tetragonal ordered InSb0.5P0.5 [P-4m2] by HSE06 (remark: doubtful: it includes the strain energy of another functional's geometry) → energy of mixing from InP and InSb in the F-43m structure 57.21 meV/atom